Computed values

| Formula | Symmetry | System | Functional | Remark | Result |
|---|---|---|---|---|---|
| Li2Sr6SbAsO12 | R-3 | - | PBEsol+D3 | doubtful: it includes the strain energy of another functional's geometry | mixing energy relative to LiSr₃SbO₆ and LiSr₃AsO₆ in the R3̄c structure 1.872 meV atom⁻¹ |
| Mo₂WS₃Se₃ | Cm | sheet, 1 layer | PBE+D3(BJ) | - | cleavage energy E_cl 0.54 J/m2 |
| intermetallic Ni₂AuSn | Cmcm | - | DFT-PBEsol | - | enthalpy of formation -0.16 eV per atom |
| CaC2-type gadolinium dicarbide(110) surface | - | 10.4 Å film | DFT-PBEsol | not the ground state | E_vac − E_F 2.77 eV |